formula, symmetry, case, functional, remark, lowest principal value of the saddle's elastic dipole less the ground state's orientation average (positive if it expands the crystal) [eV], middle principal value of the saddle's elastic dipole less the ground state's orientation average (positive if it expands the crystal) [eV], highest principal value of the saddle's elastic dipole less the ground state's orientation average (positive if it expands the crystal) [eV]
4H-SiC, -, "vacancy-mediated Se diffusion on the Si sublattice, path: the lowest for long-range travel within one plane, charge +1", r2SCAN meta-GGA, a rival form or path lies close; the supercell may bias an open shell's anisotropy; not checked against measurements, 7.2, 10.0, 25.9
hexagonal GaN, -, "interstitial F (F_i) diffusion, path: the lowest for long-range travel along one line, charge -1", r2SCAN meta-GGA, a rival form or path lies close; not checked against measurements, -10.0, 9.3, 9.3
zinc-blende SiGe, F-43m, "Sb migration by the interstitial mechanism, an ordered alloy, path: the lowest for long-range travel within one plane, charge -1", r2SCAN meta-GGA, a rival form or path lies close; not checked against measurements, -6.0, 0.2, 9.4
monoclinic HfO2, P2_1/c, "interstitial Co (Co_i) diffusion, path: the lowest for long-range travel along one line, charge +2", r2SCAN meta-GGA, a change of spin could lower the barrier; a rival form or path lies close; the supercell may bias an open shell's anisotropy; not checked against measurements, 0.8, 8.6, 17.6